r2SCAN+rVV10 predicts that Ce<sub>2</sub>GeBr<sub>2</sub> in R-3m has a d<sub>NN</sub>(Ce–Ge) of 3.02 Å and a d<sub>NN</sub>(Ce–Br) of 3.06 Å. r2SCAN+rVV10 gives UCsS<sub>2</sub> in P6<sub>3</sub>/mmc a d<sub>NN</sub>(U–S) of 2.83 Å and a d<sub>NN</sub>(Cs–S) of 3.47 Å. r2SCAN+rVV10 gives Rb5HfS4 in Pmmn a d<sub>NN</sub>(Hf–S) of 2.40 Å and a d<sub>NN</sub>(Rb–S) of 3.29 Å. r2SCAN+U predicts that Mn<sub>8</sub>AgLa<sub>7</sub>O<sub>23</sub> in Pm has a d<sub>NN</sub>(Mn–O) of 1.92 Å, a d<sub>NN</sub>(La–O) of 2.30 Å and a d<sub>NN</sub>(Ag–O) of 2.54 Å.